We ran DFT-r2SCAN on N substituting for Si at the NiSi(001)/Si(001) interface (1.12 x 10^14 cm^-2) (remark: another sort of site lies lower; a nearly equal site gives another shift; the contact is strongly strained; an idealized interface; this method failed its lab check) and found that its energy of an interstitial in bulk Si relative to the main interface site is 2.19 eV, its site energy w.r.t. the main interface site (substitutional, bulk-like Si) is 2.33 eV, its substitutional impurity energy in the seventh atomic plane of silicon, referenced to the principal interface site is 2.31 eV, its relative energy (Si site in the 3rd Si atomic layer vs. main interface site) is 1.39 eV, its substitutional impurity energy in the second atomic plane of silicon, referenced to the principal interface site is 0.39 eV and its relative energy when substituting for Si in the first Si atomic layer (main interface site = 0) is 0.00 eV.